Calculated properties

reaction Al(acac)* → Al* + acac* on Al/Cu-terminated θ-CuAl2(101), acac: acetylacetonate by r2SCAN+rVV10//rev-vdW-DF2 (remark: the same calculation in rev-vdW-DF2 missed its lab check; DFT didn't follow the whole path) -> activation energy (E_a) relative to the adsorbed reactant state 0.98 eV
the reaction Co(iPr-dad)2* → Co(CH3CH(CH3)NCHCNCH(CH3)CH3)(iPr-dad)* + H* on Co/Si-terminated CoSi(100) precovered with 0.6 iPr-dad per nm², 1.56 nm² cell, iPr-dad: 1,4-diisopropyl-1,4-diazabutadiene by harmonic transition-state theory on r2SCAN+rVV10//rev-vdW-DF2 (remark: the same calculation in rev-vdW-DF2 missed its lab check on clean surfaces' barriers; the energy of spin polarization is rev-vdW-DF2's; any barrier to entering the layer is left out; the slab's lower magnetic state isn't used; may be too fast, as any rise to the separated fragments isn't counted) -> log10 of the reactive sticking coefficient at 300 °C, neglecting site blocking by the layer -0.2
low-density amorphous InGaZnO4 (5.24 g/cm³), Zn atom (bonded to 4 O; 3.55 Å from the defect) at an O vacancy with one H 2.6 Å away (charge -1; as H on metal; the missing O was bonded to 2 In and 2 Zn; the metals nearest to the vacant site are In at 1.6 Å, In at 2.0 Å, Zn at 2.2 Å, Zn at 2.3 Å and Ga at 3.4 Å) by LAK on r2SCAN geometries (remark: such values missed their lab check; a learned potential made the glass; metals trap two of the electrons, and in HSE06 such forms are almost never as stable as charge +1) -> ⁶⁷Zn quadrupole coupling constant (C_Q) -37.8 MHz
HfF4(100), ligand transfer F* + AlH(CH3)2 → H* + AlF(CH3)2, which hands H to a top Hf atom (originally bonded to 6 F), 1.52 nm² supercell by transition-state theory on HSE06-D3(BJ)//r2SCAN+rVV10 (remark: r2SCAN+rVV10 missed its lab check on barriers; a higher saddle may lie on the way; a lower path may exist; the products lie above the transition state) -> lg(k/s⁻¹) at 150 °C, reactant already adsorbed 5.4, lg(k/s⁻¹) at 250 °C, reactant already adsorbed 6.7, lg(k/s⁻¹) at 350 °C, reactant already adsorbed 7.6